Compound	Case	Method	Remark	Interatomic distance in the O–O bond [Å]	Maximum harmonic wavenumber ν̃_max of the defect atoms, host held fixed [cm^-1]	Mean q_Bader of that O [e]
O2 interstitial in amorphous Ga2O3	charge state 0, triplet O2, neither O atom bonded to a metal	r2SCAN	a learned potential made the glass	1.204	1600	-0.03
defect of charge +2 consisting of holes self-trapped as a peroxide in a loosely packed amorphous InGaZnO4 network of density 4.75 g/cm³	charge +2, as a peroxide ion, with O bonded to Zn at 2.03 Å, Ga at 2.05 Å, In at 2.27 Å, and O bonded to Zn at 1.98 Å, In at 2.46 Å	r2SCAN	a learned potential made the glass; the holes would rather be in the valence band	1.503	831	-0.71
an interstitial O2 molecule in amorphous In-Ga-Zn oxide (In:Ga:Zn = 1:1:2)	charge -1, as a superoxide ion, with O bonded to Zn at 2.07 Å, and O bonded to Zn at 2.07 Å, Zn at 2.14 Å	r2SCAN	a learned potential made the glass	1.333	1140	-0.40
amorphous indium gallium oxide (In:Ga = 1:1 in atomic ratio) with interstitial oxygen	charge 0, as a peroxide ion, with O bonded to Ga at 1.93 Å, and O bonded to Ga at 1.87 Å, Ga at 1.91 Å	r2SCAN	a learned potential made the glass	1.478	886	-0.71
interstitial O in amorphous In-Ga-Zn oxide (In:Ga:Zn = 2:1:3)	charge 0, as a peroxide ion, with O bonded to In at 2.16 Å, In at 2.25 Å, In at 2.29 Å, and O bonded to Zn at 2.07 Å, Zn at 2.10 Å	r2SCAN	a learned potential made the glass	1.472	906	-0.71
an interstitial O2 molecule in amorphous In-Ga-Zn oxide (In:Ga:Zn = 1:3:6)	charge -1, as a superoxide ion, with O bonded to Ga at 2.06 Å, Zn at 2.27 Å, and O bonded to Zn at 2.05 Å	r2SCAN	a learned potential made the glass	1.331	1144	-0.40
(O2)_i in a-InGaO (In:Ga = 3:1)	charge -2, as a peroxide ion, with O bonded to Ga at 1.87 Å, Ga at 2.27 Å, and O bonded to Ga at 1.95 Å, In at 2.26 Å, In at 2.42 Å	r2SCAN	a learned potential made the glass	1.501	855	-0.72
O2 molecule at an interstitial site in amorphous InGaZnO with an In:Ga:Zn ratio of 2:1:2	charge -1, as a superoxide ion, with O bonded to Zn at 2.23 Å, and O bonded to Zn at 2.08 Å, Zn at 2.17 Å	r2SCAN	a learned potential made the glass	1.327	1147	-0.43
amorphous indium gallium oxide (In:Ga = 1:5 in atomic ratio) with interstitial oxygen	charge 0, as a peroxide ion, with O bonded to Ga at 1.89 Å, In at 2.19 Å, and O bonded to Ga at 1.92 Å, Ga at 1.99 Å	r2SCAN	a learned potential made the glass	1.465	913	-0.71
O2 molecule at an interstitial site in amorphous InGaZnO with an In:Ga:Zn ratio of 1:1:4	charge -1, as a superoxide ion, with O bonded to Zn at 2.11 Å, Zn at 2.46 Å, and O bonded to Zn at 2.36 Å, In at 2.40 Å	r2SCAN	a learned potential made the glass	1.329	1135	-0.42
amorphous gallium zinc oxide (Ga:Zn = 1:1 in atomic ratio) with interstitial oxygen	charge 0, as a peroxide ion, with O bonded to Zn at 2.10 Å, Ga at 2.25 Å, Ga at 2.27 Å, Zn at 2.34 Å, and O bonded to Zn at 1.98 Å, Zn at 2.06 Å, Zn at 2.06 Å	r2SCAN	a learned potential made the glass	1.497	806	-0.73
amorphous indium gallium oxide (In:Ga = 2:1 in atomic ratio) with interstitial oxygen	charge 0, as a peroxide ion, with O bonded to Ga at 2.07 Å, In at 2.31 Å, In at 2.55 Å, and O bonded to In at 2.14 Å, In at 2.19 Å	r2SCAN	a learned potential made the glass	1.463	908	-0.70
peroxide defect formed by hole self-trapping (charge state +2) in amorphous In-Ga-Zn-O (In:Ga:Zn = 3:1:2)	charge +2, as a peroxide ion, with O bonded to In at 2.17 Å, In at 2.22 Å, and O bonded to Ga at 1.91 Å, Zn at 2.04 Å	r2SCAN	a learned potential made the glass; the holes would rather be in the valence band	1.489	866	-0.71
interstitial O in a non-crystalline In-Ga-Zn mixed oxide (In:Ga:Zn = 2:3:1 by moles of metal)	charge 0, as a peroxide ion, with O bonded to Ga at 1.93 Å, In at 2.18 Å, In at 2.41 Å, and O bonded to Ga at 2.04 Å, Ga at 2.25 Å	r2SCAN	a learned potential made the glass	1.479	883	-0.72
self-trapped holes (a peroxide at charge +2) in amorphous In2O3	charge +2, as a peroxide ion, with O bonded to In at 2.22 Å, In at 2.26 Å, In at 2.29 Å, and O bonded to In at 2.19 Å, In at 2.22 Å	r2SCAN	a learned potential made the glass	1.505	860	-0.71
amorphous indium gallium oxide (In:Ga = 1:2 in atomic ratio) with interstitial oxygen	charge 0, as a peroxide ion, with O bonded to Ga at 1.95 Å, In at 2.25 Å, and O bonded to Ga at 1.97 Å, In at 2.30 Å	r2SCAN	a learned potential made the glass	1.455	945	-0.71